r2SCAN+rVV10 run on (111) surface of gold finished: mean d-band energy of surface-layer Au relative to the Fermi energy = -3.71 eV
HSE06 run on sinoite (Si₂N₂O), V_Si, charge +1, spin 1/2, about C1 symmetry, nucleus: Si with 1 O at 1.64 Å and 3 N at 1.70 to 1.72 Å, 1.64 Å from the atom with the most spin (remark: the state is in doubt; the isotropic part lacks core polarization) finished: smallest-magnitude principal value of the ²⁹Si hyperfine tensor = 39.1 MHz, ²⁹Si principal hyperfine coupling constant (intermediate in magnitude) = 41.3 MHz, largest-magnitude principal component of A(²⁹Si) = 43.4 MHz
r2SCAN ΔSCF run on amorphous In-Ga oxide (In:Ga = 1:5), Ga atom (neighbours O at 1.80, 1.83, 1.93 and 1.96 Å; nearest metal Ga at 2.91 Å; 2.04 Å from the defect) at an O vacancy (charge +2; the missing O was bonded to 3 Ga; nearest metals Ga at 2.0 Å, Ga at 2.2 Å, Ga at 2.3 Å, Ga at 3.2 Å and Ga at 3.9 Å) (remark: not checked against measurements; a learned potential made the glass; without the cell's charged background, about 0.2 eV higher per unit of positive charge) finished: ΔBE(Ga 2p) relative to the Ga mean in the defect-free film = 0.63 eV
HSE06 on r2SCAN geometries run on low-density a-InGaZnO₄ (ρ = 5.53 g/cm³), O atom (bonded to 1 Ga and 2 Zn; 2.79 Å from the defect) at an O vacancy holding one H (charge +1; as H on metal; the missing O was bonded to 1 In and 2 Ga; nearest metals Ga at 1.8 Å, Ga at 1.8 Å, In at 2.2 Å, Zn at 3.4 Å and In at 3.4 Å) (remark: such values missed their lab check; a learned potential made the glass) finished: electric quadrupole coupling constant C_Q of the O-17 nucleus = 5.56 MHz
a collision-limit estimate on ωB97M-V//PBE0-D3(BJ) run on gas-phase reaction Ge(CH2Ph)Cl3 → GeCl3 + CH2Ph (remark: not checked against measurements) finished: maximum possible log10 k∞ at 200 °C, k∞ in s⁻¹ = -10.7, maximum possible log10 k∞ at 300 °C, k∞ in s⁻¹ = -5.3, maximum possible log10 k∞ at 400 °C, k∞ in s⁻¹ = -1.5
r2SCAN+rVV10 run on SiCl4 adsorbed on α-cristobalite SiO2(101) with 4.9 Si-CH3 per nm², coverage 0.61 per nm², intact finished: deformation energy of the substrate = 0.05 eV, adsorbate contribution to the deformation energy = 0.00 eV, interaction energy of the strained adsorbate and surface in the distortion/interaction analysis = -0.34 eV, ΔE_c,nl on adsorption (nonlocal dispersion term) = -0.29 eV, ΔZPVE upon adsorption = 0.01 eV, maximum adsorbate vibrational wavenumber (harmonic approximation) = 615 cm^-1
CCSD(T)//ωB97X-D3(BJ) run on formation of the MoCl₂⁺/Cl⁻ ion pair in electron collisions with free MoCl₃ molecules (remark: not checked against measurements) finished: thermochemical reaction threshold ΔE(0 K) = 9.03 eV
transition-state theory on rev-vdW-DF2//r2SCAN+rVV10 run on non-crystalline Si₃N₄ with 4.3 surface NH₂ and 4.3 surface NH per square nanometer, reaction N-H* + Ru(EtCp)2 → N-Ru(EtCp)* + EtCpH (Ru(EtCp)2 = bis(ethylcyclopentadienyl)ruthenium) at a full inhibitor layer of butylamine (bound by BuNH2 → C4H11N*; 1.7 per nm²), less one molecule per cell,, 1.16 nm² supercell, gas pressure 10 Pa (remark: not checked against measurements; an unconfirmed saddle; its edge-sharing tetrahedra may be unusually reactive; one patch of a glass that a learned potential made; the slab has a lower form; with estimated vibrations) finished: Arrhenius activation energy of the reaction from the adsorbed state at 250 °C = 2.48 eV, base-10 logarithm of the unimolecular rate constant from the adsorbed state in s⁻¹ at 250 °C = -11.0, log10 of the rate constant of the reverse reaction in s⁻¹ at 250 °C = 11.7, log10 of the reactive sticking coefficient at 250 °C = -21.3
B2GP-PLYP-D3(BJ)//ωB97X-D3(BJ) run on gas-phase dissociative ionization e⁻ + SiCpMe3 → SiCpMe2⁺ + CH3 + 2 e⁻ (remark: not checked against measurements) finished: thermochemical reaction threshold ΔE(0 K) = 9.31 eV
r2SCAN + Boltzmann transport with a constant mean free path run on YB12 (Fm-3m), r2SCAN structure (remark: this method missed its lab check) finished: apparent Hall density at T = 295 K based on the magnitude of the average R_H = 1.32 ×10²² cm⁻³, ratio of Hall mobility to mean free path (in nm) at 295 K = 2.55 cm² V⁻¹ s⁻¹
HSE06 on r2SCAN geometries run on SiC (P63mc), I3 (T2) stacking fault on (0001), repeated every 50 Å (remark: a shift away from the gap comes only from the repetition) finished: computed bandgap narrowing = -0.010 eV, VBM shift relative to the perfect crystal = 0.035 eV, conduction band minimum relative to that of the pristine bulk = 0.044 eV
harmonic transition-state theory on rev-vdW-DF2 run on dissociation of adsorbed MoBr₄ into adsorbed MoBr₃ and Br on Mo(321) (remark: this method missed its lab check on barriers; it probably has a faster way to split; further bonds break past the saddle) finished: log10 k_fwd (s⁻¹) at 200 °C = 12.2, log10 k_fwd (s⁻¹) at 300 °C = 12.3, log10 k_fwd (s⁻¹) at 400 °C = 12.3, log10(k_rev/s⁻¹) at 300 °C, per site at unit coverages = 9.5, log10 of the fraction of gas-phase collisions with the surface that lead to reaction at 300 °C = 0.0
HSE06 on r2SCAN+rVV10 geometries run on zincblende AlN containing compensating cation vacancies (4.17% of cation sites) and nitrogen vacancies (4.17% of nitrogen sites), Al₄₆N₄₆ supercell, zero stress (remark: not checked against measurements) finished: ΔE vs. wurtzite (B4) = 90.8 meV per formula unit
r²SCAN run on C (Fd-3m, No. 227), migration of the In_C–V_C pair, path: the lowest for long-range travel, charge +1 finished: E_m = 11.01 eV
ωB97M-V//ωB97X-D3(BJ) run on the gas-phase dissociation SiH3OO⁺ → O2⁺ + SiH3, parent molecule: silylperoxyl radical (remark: not checked against measurements; the ion is at best metastable) finished: ΔE of dissociation at 0 K = 4.94 eV
r2SCAN+rVV10 run on one Zn atom on a free-standing octahedral (1T) ZrS₂ monolayer missing one S atom from the upper face and a nearest S atom from the lower face (remark: this method missed its lab check; the empty opening is metastable) finished: maximum binding energy over all sites, relative to the free atom (positive = bound) = 1.17 eV, transition-state energy relative to the isolated atom, for passage through the sheet = -0.27 eV, energy change on moving one Zn atom from the bulk to its most stable site = 0.52 eV, transition-state energy for passing through the sheet, relative to bulk Zn = 1.42 eV, ΔE_min (ref. adatom on pristine sheet) = -0.84 eV, energy change from an adatom on the pristine sheet to the transition state for crossing the sheet = 0.06 eV
LAK on r2SCAN geometries run on indium gallium oxide (amorphous, 3 In per 1 Ga), O atom (bonded to 2 In and 2 Ga; to 1 In and 2 Ga without the defect; 2.63 Å from the defect) at interstitial H (charge -1; as H on metal; nearest metals Ga at 1.5 Å, Ga at 3.0 Å, In at 3.0 Å, Ga at 3.1 Å and Ga at 3.2 Å) (remark: such values missed their lab check; a learned potential made the glass; usually not the lowest form at this charge) finished: electric quadrupole coupling constant C_Q of the O-17 nucleus = -3.30 MHz
ωB97M-V/SMD//B3LYP-D4 with no outer waters run on [CdCl₄]²⁻ anion in water, singlet tetrahedral complex finished: Cd–Cl Wiberg bond index = 0.21
harmonic transition-state theory on r2SCAN+rVV10//rev-vdW-DF2 run on the reaction CH3CH2OH* → CH3CHOH* + H* on Ru(0001) (remark: the same calculation in rev-vdW-DF2 missed its lab check on barriers) finished: log10 k_fwd (s⁻¹) at 200 °C = 6.9, log10 k_fwd (s⁻¹) at 300 °C = 7.9, log10 k_fwd (s⁻¹) at 400 °C = 8.5, log10(k_rev/s⁻¹) at 300 °C, per site at unit coverages = 5.0, log10 of the fraction of gas-phase collisions with the surface that lead to reaction at 300 °C = -0.3
r2SCAN+rVV10 run on coherently strained Rh on Pd(110) (remark: this method missed its lab check on wetting; the slab's magnetism may be an artefact) finished: layer-resolved formation energy per atom, ML 2, relative to unstrained bulk metal = 0.08 eV, layer-resolved formation energy per atom, ML 3, relative to unstrained bulk metal = 0.14 eV, first-monolayer subsurface energy relative to the surface overlayer, per atom (negative if burial is favoured) = -0.27 eV
HSE06 on r2SCAN+rVV10 geometries run on HfO₂ in the polar orthorhombic Pca2_1 phase, stress-free, uniform polarization reversal with the polar and spacer layers swapping roles (remark: another path to the same state is lower) finished: computed bandgap (at the transition state) = 6.91 eV
PBE0-D3(BJ) on r2SCAN+rVV10 geometries run on amorphous Ga2O3, reaction Ga-O + H2O → Ga-OH + H-O of one molecule with one Ga-O bond, at one 1.93 Å bond picked for a low transition state, with the attacked Ga bonded to 4 O, and the leaving O to 3 Ga at angles of 93° and 137° to the bond (remark: the same calculation in r2SCAN+rVV10 missed its lab check on reaction energies; a learned potential made the glass; other bonds change too; the search is unsure in glasses with a metal; the molecule falls apart with no barrier) finished: overall reaction energy from the free gas molecule and guest-free glass to the product (negative if downhill) = -0.87 eV
r2SCAN+rVV10 run on hydrogen-covered silicon (001)-2×1 surface with its in-plane lattice parameter changed by +3.0%, reaction PH3(g) + H* → PH2* + H2(g) (exchange with a surface group; the two bonds swap partners) at a surface Si atom, 2.51 nm² supercell (remark: not checked against measurements) finished: forward reaction barrier from the adsorbed state = 2.15 eV, transition state energy with respect to the isolated reactants = 1.91 eV, barrier for the back reaction of the adsorbed products = 2.20 eV, effective energy barrier including the desorption step (largest climb from any state to any later state) = 2.15 eV
PBEsol run on TiO₂ (anatase, 8 f.u.) with Ti partially replaced by 4 In and 4 Ta, lowest-energy configuration found, relaxed to zero stress, space group P2/c (remark: not checked against measurements) finished: lowest zone-centre optical mode frequency (24-atom cell, LO–TO splitting neglected) = 36 cm^-1, frequency of the highest zone-center optical mode (24 atoms per cell, no LO/TO splitting) = 807 cm^-1
rev-vdW-DF2 run on Ta(CO)* on Si-terminated TaSi₂(10-12) (remark: the surface itself rearranges) finished: nearest-neighbour Ta_ads–Si_surf distance = 2.52 Å, shortest bond from adsorbate Ta to surface Ta = 2.76 Å, nearest-neighbour C_ads–Si_surf distance = 1.83 Å, nearest-neighbour C_ads–Ta_surf distance = 2.24 Å, d_Ta–C of the adsorbed species = 2.14 Å, d_Ta–O of the adsorbed species = 1.95 Å
r²SCAN run on amorphous oxide with a metal composition of In:Ga:Zn = 2:1:1, O atom (bonded to 2 In and 1 Ga; 2.63 Å from the defect) at an O vacancy holding one H (charge +1; as H on metal; the missing O was bonded to 3 In and 1 Zn; nearest metals In at 1.9 Å, In at 2.2 Å, In at 2.3 Å, Ga at 3.5 Å and Zn at 3.5 Å) (remark: such values missed their lab check; a learned potential made the glass; includes a lasting rearrangement of the glass) finished: electric quadrupole coupling constant C_Q of the O-17 nucleus = 5.11 MHz, quadrupolar asymmetry parameter η_Q = 0.42
B2GP-PLYP-D3(BJ)//ωB97X-D3(BJ) run on gaseous NH⁺, doublet, cation of: imidogen (remark: a ground state's spin is unsure) finished: electronic energy of the S = 3/2 state relative to the S = 1/2 state = 0.02 eV
HISS run on corundum (Al₂O₃), Rhᵢ, N↑ − N↓ equivalent to 0 μB at q = +3 and 1 μB at q = +2, higher-lying local minimum at q = +2 (remark: such barriers missed their lab check, and real ones can be far lower) finished: Marcus barrier for electron capture in charge state +3 = 1.86 eV, classical barrier for hole capture at charge state +2 (configuration-coordinate diagram) = 1.15 eV, Marcus barrier for hole capture in charge state +2 = 0.91 eV
HSE06 on r2SCAN+rVV10 geometries run on Si-doped m-Hf₀.₅Zr₀.₅O₂ (P21/c), 3.12 cat% Si, stress-free, Zr₁₆Hf₁₅SiO₆₄ SQS supercell, one configuration (remark: not checked against measurements) finished: total energy relative to the ferroelectric orthorhombic phase (Pca21) = -66.0 meV per formula unit
ωB97M-V//ωB97X-D3(BJ) run on gas-phase dissociative electron attachment e⁻ + Ga(CH2SiMe3)Cl2 → Ga(CH2SiMe3)Cl⁻ + Cl (remark: not checked against measurements) finished: thermochemical reaction threshold ΔE(0 K) = 2.29 eV
rev-vdW-DF2 run on dissociation of adsorbed CHC(CF₃)O into adsorbed CC(CF₃)O and H on Rh(211) (remark: this method missed its lab check) finished: intrinsic activation energy of the surface step, from the adsorbed reactant = 0.09 eV
HSE06 band edges on the r2SCAN+rVV10 line-up run on shorted metal/Al₀.₆₇Sc₀.₃₃N/metal structure ((0001)-oriented wurtzite film, Ru(0001) electrodes), abrupt-interface single-domain model, film of 8 cation layers, zigzag-chain ordering of the minority cation, hcp Ru coherently strained to the film (remark: this method missed its lab check) finished: electron injection barrier at the electrode from which the polarization points away = 1.79 eV, electron injection barrier at the electrode to which the polarization points = 2.08 eV, p-type SBH (polarization away from the interface) = 2.46 eV, Schottky barrier for holes Φ_Bp (P toward the contact) = 2.17 eV